MnCoGe (P4/nmm) was studied in r²SCAN, where its D_calc equals 7.53 g/cm³, its E_hull (compound itself excluded from the hull) equals 45 meV atom⁻¹, its cohesive energy equals 4.14 eV per atom and its DOS at the Fermi level equals 0.47 per eV per atom.

Li3NbO3 (Pmn21) (no spin) was studied in r²SCAN, where its D_calc equals 4.14 g/cm³ and its cohesive energy equals 5.09 eV per atom.

GaTiO3 (P21/c) was studied in r²SCAN+U, where its D_calc equals 4.47 g/cm³ and its E_hull (compound itself excluded from the hull) equals 22 meV atom⁻¹.

BaSbSe2S (P21/c) was studied in vdW-DF-cx, where its D_calc equals 5.41 g/cm³, its E_hull (compound itself excluded from the hull) equals 4 meV atom⁻¹ and its DOS at the Fermi level equals 0.21 per eV per atom.